With GGA-PBEsol, we obtain for monoclinic ordered Ta₀.₅Nb₀.₅As₂ in #8 (+3% uniaxial strain along [001]) (remark: without LO-TO splitting) a highest phonon wavenumber at q = 0 (without LO–TO splitting) of 278 cm^-1. Calculations on RbAgSb2S4 in C2 (on the lattice of RbKSb2S4) with MACE-MPA-0 (machine-learned potential) (remark: doubtful: a control may not isolate what it is meant to, or may not be quite as described; without LO-TO splitting) yield a highest phonon wavenumber at q = 0 (without LO–TO splitting) of 323 cm^-1. With r²SCAN, we obtain for monoclinic Li₄HCl₂Br in #10 (remark: without LO-TO splitting) a highest phonon wavenumber at q = 0 (without LO–TO splitting) of 798 cm^-1. Calculations on tetragonal BeZn₃S₄ in #121 with HSE (remark: without LO-TO splitting) yield a highest phonon wavenumber at q = 0 (without LO–TO splitting) of 522 cm^-1. With PET-OMat-S (machine-learned potential), we obtain for orthorhombic Ta₂NbRuN₄ in #25 (remark: without LO-TO splitting) a highest phonon wavenumber at q = 0 (without LO–TO splitting) of 635 cm^-1. With GGA-PBEsol, we obtain for NbPO5 in P4/nmm (+0.8% biaxial strain in the (100) plane) (remark: without LO-TO splitting) a highest phonon wavenumber at q = 0 (without LO–TO splitting) of 1144 cm^-1. With GGA-PBEsol, we obtain for tetragonal Si₂C in #119 (remark: without LO-TO splitting) a highest phonon wavenumber at q = 0 (without LO–TO splitting) of 738 cm^-1. With GGA-PBEsol, we obtain for trigonal HfCrSi₂C₄ in #156 (on the lattice of HfTaSi2C4) (remark: without LO-TO splitting) a highest phonon wavenumber at q = 0 (without LO–TO splitting) of 713 cm^-1. With r2SCAN+D3(BJ), we obtain for MgBr2 in R-3m (remark: without LO-TO splitting) a highest phonon wavenumber at q = 0 (without LO–TO splitting) of 305 cm^-1. With rev-vdW-DF2, we obtain for tetragonal YIrSi₃ in #107 (remark: without LO-TO splitting) a highest phonon wavenumber at q = 0 (without LO–TO splitting) of 416 cm^-1. Calculations on GaSnSe3 in P-31m (+1.5% biaxial strain in the (0001) plane) with DFT-LDA (remark: without LO-TO splitting) yield a highest phonon wavenumber at q = 0 (without LO–TO splitting) of 225 cm^-1. With HSE12s+SOC, we obtain for cubic perovskite BaMoO₃ in #221 (-3% uniaxial strain along [111], other dimensions held) (remark: without LO-TO splitting) a highest phonon wavenumber at q = 0 (without LO–TO splitting) of 603 cm^-1.